Simulation summary

HSE06+D3(BJ) predicts that SbSeBr (space group P3m1) (P3m1 order with 25% unlike pairs) has a density of states within about 0.4 eV of the Fermi energy of 0.304 states/eV per atom.
PET-OMAD-S (machine-learned potential) predicts that Ca2Al3Ga5 (space group Pm) has a V/N of 19.7 Å^3/atom.
DFT-PBEsol gives K$_4$Co$_7$O$_{16}$ (space group P2$_1$, #4) an arithmetic mean of the Voigt and Reuss shear moduli of 28.30 GPa, a modulus of elasticity (Hill average) of 75.21 GPa, a largest atomic spin magnetic moment of 2.386 μ_B, a Poisson's ratio ν$_H$ in the Hill approximation of 0.329, a longitudinal acoustic velocity (polycrystalline average) of 5.189 km/s and a v$_t$ (polycrystal) of 2.621 km/s.
SevenNet-0 (machine-learned potential) gives Ti$_2$CoVSi$_2$ (space group R3m, #160) a frequency of the lowest Γ-point optical mode (negative values denote imaginary frequencies) of 105.8 cm⁻¹.
DFT (r2SCAN) gives Ag$_3$Cu$_3$Sn$_2$ (space group Pmmm, #47) a Debye characteristic temperature from elastic data of 215.7 K.
MS-B86bl gives MnCo (space group Cmmm) (remark: not the ground state; doubtful) a net magnetic moment μ of 0.45 Bohr magnetons per atom.
DFT (r2SCAN) predicts that Ir$_5$Zn$_3$ (space group Cmmm, #65) has a calculated electronic band gap of 0.00 eV.
DFT-PBEsol predicts that AgAlS$_2$ (space group P4$_2$/m, #84) has an E$_{form}$ of -0.67 eV/atom.
HSE06+D3 predicts that C7H4BrNS (space group P21, monoclinic) (pressurized to 4.5 GPa) has a lattice parameter a of 3.602 angstrom, a b of 9.129 angstrom, a unit cell dimension c of 8.876 angstrom, a mass density of 2.445 g/cm^3, a ⟨d$_{NN}$⟩ of 1.251 angstrom and a shortest bond length from Br to its first coordination sphere of 1.879 angstrom.
DFT (r2SCAN) predicts that Ag4Zn2TiGeS8 (space group C2, monoclinic) (keeping the Ag4Zn2TiGeSe8 lattice) has an average electron effective mass of 0.33 m_e.
vdW-DF predicts that CuP2WSe6 (space group C2) (remark: doubtful: a missing or small moment may come from starting with too little spin, or none) has a density of states within about 0.2 eV of the Fermi energy of 0.583 states/eV per atom.
MEAM (force field) predicts that FePt5 (space group C2/m) has an incompressibility of 269 GPa.
DD-RSH-CAM gives Li$_5$NBr$_2$ (space group Immm, #71) (biaxial ε$_∥$ = +1.5%, (001) plane) a calculated smallest valence-to-conduction band gap at the same k-point of 4.447 eV.
hybrid DFT (HSE06) predicts that LaY5Sc2O12 (space group P1) has a calculated smallest valence-to-conduction band gap at the same k-point of 6.066 eV and a median optical transition energy of 10.32 eV.
hybrid DFT (HSE06) gives Mn$_2$Co$_4$AlSn (space group R$\bar{3}$m, #166) (at the lattice parameters of Mn$_2$Co$_4$AlGe) a calculated electronic band gap of 0.00 eV.
DFT (r2SCAN) gives kotulskite (PdTe) (shear strain of +1.12% between the [1$\bar{1}$00] and [0001] directions) a ⟨d$_{NN}$⟩ of 2.798 angstrom, a shortest bond length from Te to its first coordination sphere of 2.796 angstrom and a maximum distance from Te to its first-shell neighbors of 2.824 angstrom.